## Li4NiN2 [Immm]
r²SCAN results
remark: not the ground state
formation energy from the elements: -0.41 eV/atom

## In2Si [Fm-3m]
SCAN results
formation energy from the elements: 0.26 eV/atom

## AgMgPS2O2 [C2]
r²SCAN results
formation energy from the elements: -1.47 eV/atom

## Ti5V [Amm2]
vdW-DF-C09 results
remark: doubtful: it includes the strain energy of another functional's geometry
formation energy from the elements: 0.07 eV/atom

## ordered P2Te1.5S1.5 [Cm]
rev-vdW-DF2 results
formation energy from the elements: 0.01 eV/atom

## CaLaIr3Rh [R-3m]
BLYP results
remark: doubtful: it includes the strain energy of another functional's geometry
formation energy from the elements: -0.70 eV/atom

## La6UO12 [R-3]
r²SCAN results
remark: doubtful: it includes the strain energy of another functional's geometry
formation energy from the elements: -3.81 eV/atom

## ordered Sn0.45Ge0.15Si0.4 [C2]
BLYP results
remark: doubtful: it includes the strain energy of another functional's geometry
formation energy from the elements: 0.19 eV/atom

## BaSrTl4Te4 [P2/m]
N12 results
remark: doubtful: it includes the strain energy of another functional's geometry
formation energy from the elements: -0.75 eV/atom

## Zr6FeCd5 [Immm]
r²SCAN results
formation energy from the elements: -0.06 eV/atom

## InGeTe2 [Fd-3m]
r²SCAN results
formation energy from the elements: -0.18 eV/atom

## Cd5HgS5Te [P3m1]
rev-vdW-DF2 results
remark: doubtful: it includes the strain energy of another functional's geometry
formation energy from the elements: -0.53 eV/atom